- LiLuPb in Pnma: r2SCAN net magnetic moment 0.0 μB/atom
- cubic Rb<sub>3</sub>Bi in Fm-3m, cubic: r2SCAN+rVV10 net magnetic moment 0.0 μB/atom
- ErPt<sub>2</sub>B in P6<sub>2</sub>22, hexagonal: r2SCAN (remark: 4f moments left out) net magnetic moment 0.0 μB/atom
- V<sub>3</sub>Mo<sub>2</sub>GaC<sub>4</sub> in P-6m2, hexagonal: r2SCAN net magnetic moment 0.0 μB/atom
- Cs<sub>2</sub>BeMn<sub>2</sub>Se<sub>4</sub> in P4<sub>2</sub>/nnm, tetragonal: r2SCAN+rVV10 net magnetic moment 0.0 μB/atom
- MoNi in P4/mmm, tetragonal: r2SCAN net magnetic moment 0.0 μB/atom
- CaAu2O3 in Pccm: r2SCAN net magnetic moment 0.0 μB/atom
- NaZrS<sub>2</sub> in P6<sub>3</sub>/mmc, hexagonal: r2SCAN net magnetic moment 0.0 μB/atom
- RbTl3Br4 in P3m1: r2SCAN net magnetic moment 0.0 μB/atom
- TlCuBr<sub>2</sub> in I-42d, tetragonal: r2SCAN+rVV10 net magnetic moment 0.0 μB/atom
- SbF5 in Cmc21: r2SCAN+U net magnetic moment 0.0 μB/atom
- CrZnAsSe in P3m1, trigonal: r2SCAN net magnetic moment 0.8 μB/atom
- CaCu2O3 in Cmmm: r2SCAN net magnetic moment 0.0 μB/atom
- HfO(OH)Cl in P3m1, trigonal: r2SCAN net magnetic moment 0.0 μB/atom
- ScHfW<sub>2</sub>B<sub>6</sub> in Amm2, orthorhombic: r2SCAN net magnetic moment 0.0 μB/atom
- calcite-type FeBO3 in R-3c: PBE net magnetic moment 0.0 μB/atom